According to MACE-MPA-0 (machine-learned potential), HfTiZr2O8 (C222) (remark: doubtful: the cell and its end members may not have kept one structure) has a mixing enthalpy with respect to I4̄m2 HfZrO₄ and I4̄m2 TiZrO₄ of 1.514 meV/atom.